A defect pair of a N substitutional on O and a N substitutional on O (NO–NO) in c-In2O3 (charge +1, spin 1/2, about C2 symmetry, nucleus: O with 4 In at 2.11 to 2.24 Å, 2.92 Å from the atom with the most spin, mean of 2 alike) was studied in PBEsol on HSE06 geometries, where its quadrupole coupling eQVzz/h of ¹⁷O equals 0.98 MHz and its net spin on the atom (in its Voronoi cell) equals 0.008 electrons. Within r2SCAN on HSE06 geometries, Co on Hf's site in monoclinic HfO2 [P21/c] (charge 0, spin 5/2, about C1 symmetry, nucleus: O with 1 Co at 2.11 Å and 3 Hf at 2.14 to 2.26 Å, 2.11 Å from the atom with the most spin) (remark: a lower, rearranged state exists) is found to have a quadrupole coupling eQVzz/h of ¹⁷O of -1.72 MHz and a net spin on the atom (in its Voronoi cell) of 0.127 electrons. Within r2SCAN on HSE06 geometries, interstitial O next to interstitial O in beta-Ga2O3 [C2/m] (charge +1, spin 1/2, about C1 symmetry, nucleus: O with 1 O at 1.43 Å and 1 Ga at 1.86 Å, part of the defect, 2.53 Å from the atom with the most spin) (remark: this charge is never the stable one) is found to have a quadrupole coupling eQVzz/h of ¹⁷O of -19.3 MHz and a net spin on the atom (in its Voronoi cell) of 0.025 electrons. A defect pair of a C substitutional on O and the Cu interstitial (C_{O}–Cu_{i}) in alpha-quartz SiO2 [P3221] (charge +1, spin 1, about C1 symmetry, nucleus: O with 2 Si at 1.65 to 1.66 Å and 1 Cu at 2.11 Å, 3.56 Å from the atom with the most spin) was studied in DFT-HSE06 (remark: the ground state is unsure; the sign means little, as η is near 1), where its quadrupole coupling eQVzz/h of ¹⁷O equals -4.73 MHz and its field-gradient asymmetry η equals 0.91.